DFT results

When the reaction O-H* + MoCl5 → O-MoCl4* + HCl at a full inhibitor layer of benzotriazole (bound by benzotriazole + OH* → C6H4N3* + H2O; 2.1 per nm²) on a-SiO2 with an OH site density of 4.1 sites/nm² (1.45 nm² cell, gas at 10 Pa) is calculated with transition-state theory on HSE06-D3(BJ)//r2SCAN+rVV10 (remark: not checked against measurements; one patch of a glass that a learned potential made; the slab has a lower form; with estimated vibrations), the lg(r_net / s⁻¹) per site, competing pathways excluded, T = 250 °C is -0.5, the lg(r_net / s⁻¹) per site, competing pathways excluded, T = 400 °C is -0.6 and the lg(r_net / s⁻¹) per site, competing pathways excluded, T = 550 °C is -0.6.
We ran transition-state theory on r2SCAN+rVV10 on the reaction MoO2(acac)2 → MoO2(acac)* + acac* (MoO2(acac)2 = bis(acetylacetonato)dioxomolybdenum) on pristine W(110) (1.48 nm² cell, gas at 10 Pa) (remark: this method missed its lab check on sticking probabilities; a higher saddle may lie on the way; other bonds change too; the adsorbed molecule has a nearly broken bond; the product can fall back, so it assumes a further step that takes 1 s; with estimated vibrations) and found that its lg(r_net / s⁻¹) per site, competing pathways excluded, T = 150 °C is 1.5, its lg(r_net / s⁻¹) per site, competing pathways excluded, T = 250 °C is 0.9, its lg(r_net / s⁻¹) per site, competing pathways excluded, T = 350 °C is 0.5 and its lg(r_net / s⁻¹) per site, competing pathways excluded, T = 450 °C is 0.2.